| Compound | Symmetry | Method | Result |
|---|---|---|---|
| Y₃ScCSb₂ | Immm | r²SCAN | total DOS at the Fermi energy calculated with SOC 0.57 per eV per atom |
| Pd3Au3In | R-3m | r²SCAN | total DOS at the Fermi energy calculated with SOC 0.28 per eV per atom |
| Y₂Pt₄P₃ | I4̄m2 | r²SCAN | total DOS at the Fermi energy calculated with SOC 0.25 per eV per atom; cohesive energy Ec including the spin-orbit interaction 5.49 eV/atom |
| HfGaAl | Imma | r²SCAN | total DOS at the Fermi energy calculated with SOC 0.21 per eV per atom |
| WRh | P4/mmm | r²SCAN | total DOS at the Fermi energy calculated with SOC 0.44 per eV per atom; cohesive energy Ec including the spin-orbit interaction 6.57 eV/atom |
| Au₃InBiSb | P2₁/m | r²SCAN | total DOS at the Fermi energy calculated with SOC 0.36 per eV per atom |
| Hf₄ZnGa₁₁ | P4mm | r²SCAN | total DOS at the Fermi energy calculated with SOC 0.22 per eV per atom |
| ordered Ba₀.₅Sr₀.₅InSn | P6₃/mmc | r²SCAN | total DOS at the Fermi energy calculated with SOC 0.11 per eV per atom |
| TiIrPtGa | I4̄m2 | r²SCAN | total DOS at the Fermi energy calculated with SOC 0.11 per eV per atom |
| Np₂Se₅ | P4₂/nmc | r²SCAN | total DOS at the Fermi energy calculated with SOC 0.71 per eV per atom |
| Y3AuAl2 | P4/mmm | r²SCAN | total DOS at the Fermi energy calculated with SOC 0.61 per eV per atom |
| La₃Cu₂Au₄ | C2/m | r²SCAN | total DOS at the Fermi energy calculated with SOC 0.65 per eV per atom |
| Ca₂Cu₂Sn₃ | Cmcm | r²SCAN | total DOS at the Fermi energy calculated with SOC 0.36 per eV per atom |
| YPtCuSi₂ | I4̄m2 | r²SCAN | total DOS at the Fermi energy calculated with SOC 0.32 per eV per atom; cohesive energy Ec including the spin-orbit interaction 5.38 eV/atom |
| La2PbTe | P4/mmm | r2SCAN+rVV10 | total DOS at the Fermi energy calculated with SOC 0.24 per eV per atom |
| Y3MgRhPt2Zn2 | Amm2 | r²SCAN | total DOS at the Fermi energy calculated with SOC 0.53 per eV per atom; cohesive energy Ec including the spin-orbit interaction 4.52 eV/atom |
| Y₂AuS | Cmcm | r²SCAN | total DOS at the Fermi energy calculated with SOC 0.47 per eV per atom |
| Y₄GaSbTe₂ | P2/m | r2SCAN+rVV10 | total DOS at the Fermi energy calculated with SOC 0.25 per eV per atom |
| ZrPt₂Ag | I4/mmm | r²SCAN | total DOS at the Fermi energy calculated with SOC 0.37 per eV per atom |
| Sr₃Zn₂Bi₄ | C2/m | r2SCAN+rVV10 | total DOS at the Fermi energy calculated with SOC 0.15 per eV per atom |
| Ca₅AuSi₂ | I4/mcm | r²SCAN | total DOS at the Fermi energy calculated with SOC 0.52 per eV per atom |
| Mg₄Bi | I4/m | r²SCAN | total DOS at the Fermi energy calculated with SOC 0.32 per eV per atom |
| Zr₄Ti₂C₃Sb₃ | C2/c | r²SCAN | total DOS at the Fermi energy calculated with SOC 0.53 per eV per atom |
| Sr₄Ni₃Bi₈ | P4̄m2 | r2SCAN+rVV10 | total DOS at the Fermi energy calculated with SOC 0.66 per eV per atom |